Computed values

GeCSi2O8 in P3
functional: DFT (PBE)
heat of formation: -1.98 eV atom⁻¹

Al5P3AsSb in R3m
functional: PET-OMAD-S (machine-learned potential)
heat of formation: -0.41 eV atom⁻¹

YSc2AlN4 in C2
functional: DFT (PBEsol)
heat of formation: -1.71 eV atom⁻¹

NaAgGeS3 in P21
functional: DFT (PBE)
heat of formation: -0.54 eV atom⁻¹

Co3Ru2Si10 in I4/mmm
functional: DFT (r2SCAN)
heat of formation: -0.36 eV atom⁻¹

Hf3TiSe8 in C2/m
functional: PBE+rVV10L
remark: doubtful: it includes the strain energy of another functional's geometry
heat of formation: -1.26 eV atom⁻¹

SnGeO4 in R-3m
functional: DFT (r2SCAN)
heat of formation: -1.50 eV atom⁻¹

Sn2CGe in P-4m2
functional: DFT (PBEsol)
heat of formation: 0.63 eV atom⁻¹

RbAgCuBr4 in I-4m2
functional: DFT (PBEsol)
heat of formation: -0.74 eV atom⁻¹

InGaAlSb3 in P1, P1 order with 62% unlike pairs
functional: PET-OMAD-S (machine-learned potential)
heat of formation: -0.09 eV atom⁻¹

GeS in F-43m
functional: DFT (r2SCAN)
heat of formation: 0.16 eV atom⁻¹
experiment: GeS (Pnma): formation enthalpy = -69 kJ/mol (298 K)

LiFeSb2O7 in C2
functional: PBE+U
heat of formation: -1.82 eV atom⁻¹